Simulation summary

Formula  Symmetry  Functional  Result
MgC2O4  P21/c  G0W0@r2SCAN  smallest direct quasiparticle gap from G0W0 on top of r2SCAN 7.08 eV; minimum direct gap minus fundamental gap from G0W0 on top of r2SCAN 0.00 eV
LiSr2Mn2Sb4 (lithium strontium manganese antimonide)  P4mm  DFT-r2SCAN  atomic volume 26.4 A^3/atom